First-principles data

PBEsol on r²SCAN geometries run on single Cu atom inserted into an amorphous SiN:H network with 20 at.% H, EF at midgap (remark: not checked against measurements; the glass is a bond-switching model; the guest binds to a flaw of the glass in some cells) finished: minimum-energy charge state q = 1 e
r²SCAN-D4//ωB97X-D3(BJ) run on gaseous TaEtCl, name: chloro(ethyl)tantalum (remark: a ground state's spin is unsure) finished: ΔE_elec (quartet − doublet) = 0.01 eV
HSE06 on r²SCAN+rVV10 geometries run on Sc,Ta-codoped polar orthorhombic Hf0.5Zr0.5O2 (Pca2₁) with 3.12% Sc and 3.12% Ta on the cation sites, zero stress, single Hf15Zr15ScTaO64 SQS, homogeneous polarization switching via Pbcm, O ions crossing the cation planes (remark: not checked against measurements) finished: transition-state energy for polarization switching, relative to the initial polar state = 180.9 meV per formula unit
r²SCAN+rVV10 run on lone bismuth adatom on suspended monolayer graphene with a subnanometre one-ring pore (six C atoms removed) whose 6 edge atoms are each capped by one fluorine atom, adsorption site, 72-atom periodic sheet finished: work function Φ from the vacuum level on the atom's side = 4.41 eV
optB88-vdW//rev-vdW-DF2 run on AlHCl* dissociation to AlCl* + H* at the (110) surface of molybdenum (remark: the same calculation in rev-vdW-DF2 missed its lab check) finished: reaction barrier measured from the adsorbed reactant = 0.19 eV
harmonic transition-state theory on r²SCAN+rVV10//rev-vdW-DF2 run on MoOBr3(ads) → MoBr3(ads) + O(ads) on tetragonal MoSi2(110) (Mo/Si termination) (remark: the same calculation in rev-vdW-DF2 missed its lab check on barriers; no saddle, as the path falls straight to the products) finished: log10 of the forward rate constant in s⁻¹ at 200 °C = 7.8, log10 of the forward rate constant in s⁻¹ at 300 °C = 8.6, log10 of the forward rate constant in s⁻¹ at 400 °C = 9.2, log10 of the backward rate constant in site⁻¹ s⁻¹ at 300 °C and unit coverages = 10.7
transition-state theory on ωB97M-V//r²SCAN+rVV10 run on amorphous Ta2O5 surface bearing 4.7 OH groups per nm², reaction O-H* + Ru(tmm)(CO)3 → O-Ru(CO)3(tmm·H)* (Ru(tmm)(CO)3 = tricarbonyl(trimethylenemethane)ruthenium) at a full inhibitor layer of trimethoxy(propyl)silane (bound by Si(nPr)(OMe)3 + H* → SiC5H13O2* + CH4O; 1.6 per nm²), lateral cell area 1.27 nm², under 10 Pa of gas (remark: not checked against measurements; a higher saddle may lie on the way; an unconfirmed saddle; one patch of a glass that a learned potential made; the slab has a lower form; with estimated vibrations) finished: Arrhenius activation energy Ea with the adsorbed state as initial state, T = 250 °C = 1.43 eV, log10(k/s⁻¹) from the adsorbed state at 250 °C = -0.5, common logarithm of the rate coefficient for the reverse process (per second) at 250 °C = -0.9, log10 of the forward rate per site in s⁻¹ at 250 °C, ignoring the reverse reaction = -8.0
ωB97M-V/SMD//B3LYP-D4 run on second transition state in the aqueous cleavage of the Ge-Cl bond of Ge(OH)3-Cl by HF with H3O⁺, 3 further explicit waters, etchant at 1 mol/L, its parts already together, associative path; at this point: Ge-Cl breaks finished: WBI of the Ge–Cl bond to the leaving group = 0.10, partial charge on the central Ge from IAO population analysis = 1.84 e, q_IAO(leaving Cl) = -0.75 e
transition-state theory on HSE06-D3(BJ)//r²SCAN+rVV10 run on amorphous HfO2 surface bearing 6.7 OH groups per nm², pyrrole adsorbed, slab cell with a surface area of 1.19 nm² (remark: not checked against measurements; one patch of a glass that a learned potential made) finished: activation energy of non-dissociative desorption at 250 °C (Arrhenius) = 0.84 eV, log10 of the molecular desorption rate constant in s⁻¹ at 150 °C = 6.6, log10 of the molecular desorption rate constant in s⁻¹ at 250 °C = 8.5, log10 of the molecular desorption rate constant in s⁻¹ at 350 °C = 9.8, log10 of the molecular desorption rate constant in s⁻¹ at 450 °C = 10.7
transition-state theory on rev-vdW-DF2//r²SCAN+rVV10 run on methyl-functionalized amorphous SiO2 (model of SiOCH) with 2.8 Si-CH3/nm² and 1.4 OH/nm², benzaldehyde adsorbed, slab cell with a surface area of 1.45 nm² (remark: not checked against measurements; a lower, reacted state exists; one patch of a glass that a learned potential made; the slab may have a lower form) finished: activation energy of non-dissociative desorption at 250 °C (Arrhenius) = 0.67 eV, log10 of the molecular desorption rate constant in s⁻¹ at 150 °C = 9.6, log10 of the molecular desorption rate constant in s⁻¹ at 250 °C = 11.2, log10 of the molecular desorption rate constant in s⁻¹ at 350 °C = 12.2, log10 of the molecular desorption rate constant in s⁻¹ at 450 °C = 12.9
r²SCAN+rVV10 run on freestanding (111)-oriented Hf0.5Zr0.5O2 thin film 2 cation layers thick, cut from the ferroelectric orthorhombic Pca2_1 phase, [001] polar axis, Hf and Zr on alternating atomic planes, pristine surfaces (remark: not checked against measurements; the k-mesh can miss a band edge) finished: IP of the P+ surface = 6.50 eV, ionization energy of the negative polar surface = 7.25 eV, electron affinity (positive polarization face) = 2.51 eV, χ (P⁻ surface) = 3.26 eV, calculated band gap (counting any surface states) = 3.99 eV
r²SCAN+rVV10 run on F-terminated Si(111) with one F per top-layer Si atom, etch step (*Si)2SiF2 + HF(g) → (*Si)SiF3 + *SiH (HF breaking the Si-Si back bond; once the site has reacted with 1 F2), A = 1.15 nm² per surface cell (remark: an adsorbed atom starts beneath the surface; other bonds change too) finished: change in zero-point energy from the separated reactants to the product = 0.04 eV
DFT (LDA) run on tetragonal polymorph of ZrO2 (P42/nmc), epitaxial constraint: polar phase (111), biaxial strain 0%, orientation chosen by lowest energy for this phase (remark: not checked against measurements) finished: average ion-clamped dielectric constant ε∞ = 5.58
ωB97M-V/SMD//B3LYP-D4 run on the aqueous cleavage of the Si-O bond of SiF2-O in the ring SiF2O(SiH2O)2 (a cluster model of strained SiO2) by H3PO4, 3 further explicit waters, etchant at 1 mol/L, associative path (remark: this method missed its lab check) finished: electronic energy of the post-reaction complex with respect to the separated reactants = -40.9 kJ mol⁻¹
ωB97M-V/SMD//B3LYP-D4 run on splitting of the germanium–hydrogen bond of GeH(SiH3)2–H (a cluster mimicking SiGe) by solvent water, adduct-free direct route in pure H₂O, 3 explicit waters in addition to the reactants (remark: this method missed its lab check; ωB97M-V's barriers for Ge and SiGe are far above those from measured etch rates) finished: activation free energy at 25 °C (largest rise from the reactants or any earlier minimum) = 188.1 kJ mol⁻¹, log10 of the Eyring rate constant per bond (s⁻¹) in pure water at 25 °C = -20.2
r²SCAN ΔSCF run on 4H-silicon carbide, carbon divacancy (Vac_C–Vac_C), 4H polytype, charge 0, on the C site with 4 Si at 1.89 Å, atom: Si with 2 C at 2.14 to 2.18 Å and 3 Si at 2.32 to 2.43 Å, 1.1 Å from the defect (remark: such values missed their lab check; the frozen core may make Si's shifts 10 to 20% too large) finished: Si 2p binding energy shift with respect to the corresponding site in the pristine bulk = -1.16 eV, Si 2p core-level shift with respect to the site-averaged pristine bulk value = -1.14 eV, initial-state contribution to the Si 2p core-level shift relative to the same site in the perfect crystal = -0.57 eV, final-state contribution to the Si 2p core-level shift relative to the same site in the perfect crystal = -0.59 eV